DFT results

a free-standing (001) film of 6 cation layers cut from polar orthorhombic (Pca21) ZrO2, polar axis c, with 1 × (OH⁻ added on the positive face and H⁺ added on the negative face) per 27 Å² cell; PBEsol on r2SCAN+rVV10 geometries (remark: not checked against measurements; rough, as the bare film leaves this phase); total-energy change per pair of compensating surface charges, relative to the bare film, with H$_2$O consumed (negative if favored) -0.746 eV
freestanding (011)-oriented Hf$_{0.5}$Zr$_{0.5}$O$_2$ thin film 8 cation layers thick, cut from the ferroelectric orthorhombic Pca2_1 phase, polar c axis, layer-by-layer Hf/Zr ordering, NH$_2$⁻ and H⁺ adsorbed on the positive and negative faces respectively, each at 1 per 37 Å²; PBEsol on r2SCAN+rVV10 geometries (remark: not checked against measurements; the bare film is only metastable); total-energy change per pair of compensating surface charges, relative to the bare film, with NH$_3$ consumed (negative if favored) -2.019 eV
unsupported 8-cation-layer HfO$_2$ (112) slab cleaved from the tetragonal P42/nmc phase, indexed using lattice constants 3.6 × 3.6 × 5.2 Å, double-sided O adsorption as peroxo species, +1 O per face per lateral cell of 36 Å²; r2SCAN on r2SCAN+rVV10 geometries (remark: not checked against measurements; the bare film is only metastable); peroxide formation energy per added O, referenced to the clean slab and O$_2$ (negative = exothermic) -0.648 eV